{"formula": "hexagonal NiRh3", "sg": "P6_3/mmc", "xc": "r²SCAN, from the Fermi surface", "mean intraband plasma frequency [eV]": 5.63}
{"formula": "monoclinic HfTi2C", "sg": "C2/m", "xc": "DFT-r2SCAN", "formation energy per atom [eV/atom]": -0.46}